Calculated properties

According to DFT-r2SCAN, Sc2Pt2Zn (Immm) has an average interband contribution to Im(ε) in the 800–2500 nm range of 28.
At the DFT-r2SCAN level, Y3Rh9GeB2 (P-3m1) shows an yttrium 4d occupation number per atom of 1.8, an EF-referenced center of mass of the occupied Y 4d partial DOS of -2.49 eV, a rhodium 4d occupation number per atom of 8.3, an EF-referenced center of mass of the occupied Rh 4d partial DOS of -2.43 eV, a germanium 4s occupation number per atom of 1.3 and an EF-referenced center of mass of the occupied Ge 4s partial DOS of -9.87 eV.
At the r2SCAN+U level, mullite-type GdMn2O5 shows a band gap pressure coefficient of 5.3 meV/GPa, a calculated volume deformation potential of the band gap aV of -0.88 eV, a calculated dE_g^dir/d ln V of -0.83 eV, a d ln μ/d ln V of the magnetic moment μ of 0.16 and a K of 167 GPa.
According to DFT-r2SCAN, SrMgAgGa2 (Imm2) has a real part of the dielectric function at 633 nm of 5.5 and an ε2 at 633 nm of 18.